Calculated properties

* scandium indium gallium oxide (Sc2InGaO6) (R3), neutral Sc-site vacancy (site 2 of 2), 40-atom supercell: PBEsol net spin moment of the cell 3 μB, largest spin moment on one atom 0.384 μB
* wolframite-type GaTaO4 (P2/c), Ir substituting for Ta, 1 in 4: vdW-DF2 net spin moment of the cell 2 μB, largest spin moment on one atom 0.992 μB